{"formula": "GeSe", "case": "sheet", "xc": "GGA-PBE", "ionisation energy [eV]": 4.54}